Calculated properties

[r2SCAN] Mg at the coincidence interface of Ir(111) with bcc Ta(110), most stable site, one solute atom per 0.77 nm², matched at 6:5 surface cells, rotated by 19.5°, Ta strained by 0.8% and -1.3% (remark: an idealized interface, with no sites tried inside the Ta): shortest Mg-Ir distance from the solute = 2.71 Å, Bader charge of the Mg solute = 1.64 e, Voronoi volume of the Mg solute = 14.8 Å³